crystal; system; theory; remark; thermodynamic charge-state transition energy (+1/-1) from the valence band top of In0.5Ga0.5As [eV]
As on Ga's site with added H near the interface of Al2O3 on cation-terminated In0.5Ga0.5As(001); depth 9.3 Å in In0.5Ga0.5As from interface 2, between its lower cation-terminated (001) face and Al2O3; TASK; "one site in one model; the passivant doesn't stay bonded at the defect; the same calculation in HSE06 missed its lab check"; 0.62